Simulation summary

crystal & symmetry & case & theory & remark & result \\
\hline
tetragonal BaCu₂O₂ & I4₁/amd & As at the O position, on 1 of 12 sublattice sites & DD-r²SCANH & - & calculated electronic gap between occupied and empty levels 1.452 eV; net spin magnetisation per cell 1 μ_B; largest atomic spin magnetic moment 0.223 μ_B \\
cubic AuGeLaSr & F4̄3m & - & DFT (r2SCAN) & - & lattice constant a 7.584 Å \\
Ru2CoCu & P-6m2 & neutral Ru-on-Cu antisite, 36-atom cell & SOGGA & - & density of states within about 0.4 eV of the Fermi energy 1.096 states/eV per atom; spin polarization around the Fermi energy 11.79 %; largest atomic spin magnetic moment 1.286 μ_B \\
CaRhCoP2 & I-4m2 & (100) surface, 3.9 Å film & hybrid DFT (HSE06) & - & net magnetization 0.1 Bohr magnetons per atom \\
monoclinic Ag₂FH₂IO & P2₁ & Cl at the F position, on 1 of 4 sublattice sites & HISS & doubtful: this method may have relaxed the cell to another structure than the given one & calculated largest energy gap near the Fermi level 3.346 eV; calculated electronic gap between occupied and empty levels 3.346 eV \\
pyrite-type RuSe₂ & - & - & HSE06@PBE & - & calculated Eg (direct) 1.305 eV \\
tetragonal Hf₄N₅ & I4/m & B at the N position (4-fold site), on 1 of 20 sublattice sites & BEEF-vdW & doubtful: it includes the strain energy of another functional's geometry & energy of substitution 4.0 eV \\
monoclinic CuF₆NiSr & C2 & (100) surface plane, 5.4 Å thick layer & hybrid DFT (HSE06) & - & conduction band minimum below the vacuum level 4.0 eV \\